First-principles data

According to DD-RSH-CAM, S-site Te in 3R-MoS2 [R3m] (lattice site of multiplicity 3 and Wyckoff letter a, bonded to 3 Mo, bond lengths averaging 2.40 Å) has an only thermodynamically stable charge state of 0.00 e.
At the PBE0-D3(BJ)//ωB97X-D3(BJ) level, gaseous Ir(MeCp)(CO) (name: carbonyl(methylcyclopentadienyl)iridium) (remark: not checked against measurements) shows an anion vertical detachment energy of 1.69 eV.
According to RPBE//r²SCAN+rVV10, the reaction Si(nBu)(OH)3 → Si(nBu)(OH)2* + OH* (Si(nBu)(OH)3 = butyltrihydroxysilane) on bare copper(111) (0.88 nm² of surface per supercell) (remark: r2SCAN+rVV10 missed its lab check on barriers; crowded by its periodic images) has a transition-state energy relative to the adsorbed state of 1.70 eV.
According to r²SCAN+rVV10//rev-vdW-DF2, the reaction SiH2N(CH3)2* → N(CH3)2* + SiH2* on Si-terminated IrSi(011) (axes b < a < c) (remark: not checked against measurements) has an energy of reaction with all species adsorbed separately of 0.46 eV.
At the transition-state theory on optB88-vdW//r²SCAN+rVV10 level, the reaction [C2H5S]* + HfCl4 → Cl* + [C2H5S]HfCl3 at a full inhibitor layer of ethanethiol (bound by EtSH + OH* → C2H5S* + H2O; 3.3 per nm²), less one molecule per cell, on amorphous HfO2 with 6.7 OH per nm² (1.19 nm² cell, gas at 10 Pa) (remark: not checked against measurements; from a constrained structure, not a true saddle; in the adsorbed product the ligand only bridges to the surface; one patch of a glass that a learned potential made; the true top may be higher; with estimated vibrations) shows a log10 of the back-reaction rate constant in s⁻¹ at 250 °C of 7.8.
At the LAK on r²SCAN geometries level, an O atom (bonded to 2 In and 2 Ga; to 2 In and 1 Ga without the defect; 3.00 Å from the defect) at an O vacancy holding one H (charge -1; as H on metal; the missing O was bonded to 2 Ga and 1 Zn; nearest metals Ga at 1.7 Å, Ga at 1.9 Å, Zn at 2.4 Å, Ga at 2.6 Å and Ga at 3.7 Å) in a-InGaZnO (In:Ga:Zn = 2:1:1) (remark: such values missed their lab check; a learned potential made the glass; the structure isn't a minimum in HSE06; metals trap two of the electrons, and in HSE06 such forms are almost never as stable as charge +1) shows a ¹⁷O NMR quadrupolar coupling parameter C_Q of 4.45 MHz.
At the ωB97M-V/SMD//B3LYP-D4 level, the aqueous cleavage of the Ge-Ge bond of GeH(GeH3)2-GeH3 (a cluster model of germanium) by water (3 further explicit waters, in pure water, direct path with no adduct) (remark: this method missed its lab check; the change with temperature is unreliable; rough, as its top isn't a saddle; ωB97M-V's barriers for Ge and SiGe are far above those from measured etch rates) shows a Gibbs free energy barrier at 80 °C (largest rise from the reactants or any preceding minimum) of 184.2 kJ mol⁻¹, a log10(k_Eyring/s⁻¹) per bond at 80 °C in pure water of -14.4, a Gibbs free energy barrier at 160 °C (largest rise from the reactants or any preceding minimum) of 195.3 kJ mol⁻¹ and a log10(k_Eyring/s⁻¹) per bond at 160 °C in pure water of -10.6.
According to DFT (PBEsol), wurtzite AlN with Sc on 41.7% of the cation sites, with the dopants confined to every second basal plane (stress-free, Al28Sc20N48 cell) (remark: the same calculation in HSE06 missed its lab check) has a calculated band gap (counting any defect levels) of 3.29 eV.
At the LAK on r²SCAN geometries level, an In atom (bonded to 4 O; 2.58 Å from the defect) at interstitial H (charge -1; as a hydroxyl; nearest metals Ga at 2.5 Å, Zn at 2.5 Å, In at 2.6 Å, In at 2.6 Å and Zn at 3.3 Å) in non-crystalline InGaZnO4 formed by cooling at 3 kelvin per picosecond (remark: such values missed their lab check, which had only other elements; a learned potential made the glass; it may ionize in a larger cell; metals trap two of the electrons, and in HSE06 such forms are almost never as stable as charge +1) shows a ¹¹⁵In nuclear quadrupole coupling constant (C_Q) of -165 MHz.
At the r²SCAN with HSE06 band edges level, the Au interstitial in α-Si3N4 (remark: a lower state may be missing; such peaks were too low in GaN) shows a free-to-bound emission peak (radiative hole capture, initial q = 0) of 2.73 eV.
At the r²SCAN-D4/SMD//B3LYP-D4 level, aqueous-phase Ta–N bond scission by F⁻ in the model cluster TaO(OH)2-NHTaO(OH)2 for the oxidised surface of tantalum nitride (1 M etchant, 3 more waters treated explicitly, bond from the metal to the incoming group forms first) (remark: this method missed its lab check; the change with temperature is unreliable; the metal has fewer neighbors than in many solids, so may react far more easily than its film; the metal may hold too few waters; ωB97M-V's barriers on metals are below measured ones; forms with a further bridge, which can be much lower, were left out) shows a log10 k (Eyring, per bond, k in s⁻¹, 80 °C, 1 M etchant) of 6.2.
According to PBEsol + transition-state theory with r²SCAN vibrations, complex of one Al atom on an Ta site and one Ta vacancy in Al3Ta [I4/mmm] (D0_22 structure) (remark: the same calculation in r2SCAN missed its lab check on diffusion in compounds) has a log10 of the defect diffusivity in the basal plane in cm²/s at 300 °C of -38.9.